Computed values

cubic K2NaIrH6 (110) surface [Fm-3m], 11.3 Å thin film by HSE -> electron affinity (EA) 1.76 eV
tetragonal Rh2AgZn3 [P4/mmm], v_Rh[0] defect, supercell size: 24 atoms, reference: pure elements by GGA-PBEsol -> ΔEf 1.13 eV
Mg2Cr2O7, (110)-cut slab, film thickness ~15 Å, plane indexed on the ordered lattice by GGA-PBEsol -> net magnetization 0.18 Bohr magnetons per atom
tetragonal SrScHfPt2 [I-4m2] by r²SCAN -> mean atomic volume 23.3 Å^3/atom
MgCuSTe [Cc] by r²SCAN (remark: doubtful: it includes the strain energy of another functional's geometry) -> formation enthalpy -0.64 eV/atom
rhombohedral IrCo2NiGa4 (10-10) surface [R-3m], 3.6 Å thin film by vdW-DF-C09 -> net magnetization 0.28 Bohr magnetons per atom
monoclinic ZnTiSiO5 [Cc], Sb_Si defect, sublattice concentration 1/4 by HSE -> lattice constant a 7.206 Å, unit-cell parameter b 8.197 Å, c-axis lattice parameter 7.453 Å, average of the 4 shortest interatomic distances from the doping site 1.938 Å, relative change in volume per atom 4.684 %
TiV2, (110) film, about 9 Å thick, with Hf for the outermost Ti by MS-PBEl -> DOS near EF (about ±0.2 eV) 1.513 states/eV per atom
orthorhombic ordered Na0.8Li0.2I [Immm], v_I[0] defect (site 3 of 3), supercell of 50 atoms by HSE -> theoretical maximum gap around the Fermi energy 3.193 eV, theoretical highest occupied to lowest unoccupied eigenvalue gap 0.832 eV, total magnetization of the cell 1 μB, highest spin magnetic moment among all atomic sites 0.010 μB
monoclinic CsSrN9 [C2/c], v_N[0] defect (site 3 of 5), supercell of 44 atoms by GGA-PBEsol -> total magnetization of the cell 1 μB, highest spin magnetic moment among all atomic sites 0.150 μB
tetragonal MnRu5Ga4 (110) surface [P4/mmm], 8.4 Å thin film by r²SCAN (remark: doubtful) -> DOS near EF (about ±0.2 eV) 0.797 states/eV per atom, electron spin polarization in an energy window around EF -7.23 %, highest spin magnetic moment among all atomic sites 3.856 μB
monoclinic BaAu4As2 [C2/m] by MACE-MPA-0 (machine-learned potential) -> formation enthalpy -0.33 eV/atom